| formula | case | method | remark | result |
|---|---|---|---|---|
| low-density a-InGaZnO₄ model with ρ = 5.24 g·cm⁻³ | O atom (bonded to 2 In and 1 Zn; 3.01 Å from the defect) at interstitial H (charge -1; as H on metal; nearest metals Zn at 1.6 Å, Zn at 1.7 Å, In at 3.3 Å, Zn at 3.4 Å and Zn at 3.4 Å) | r2SCAN | not checked against measurements; a learned potential made the glass; usually not the lowest form at this charge; without the cell's charged background, about 0.2 eV higher per unit of positive charge; with the core hole its sign may differ | O 1s XPS binding energy shift (initial-state approximation) referenced to the mean of all O sites in the defect-free film -0.89 eV; initial-state O 1s core-level binding energy shift relative to the same atom in the defect-free structure -0.34 eV |
| Pb-doped SiGe (F-43m, 6.25% of Si sites substituted, 1.5×10²¹ cm⁻³) | non-SOC calculation, ordered alloy host at its undoped r2SCAN lattice constants, periodic neutral impurity array | TASK on r2SCAN geometries | the same calculation in HSE06 missed its lab check | calculated Eg(doped) − Eg(undoped), taken between host-like band edges -0.117 eV |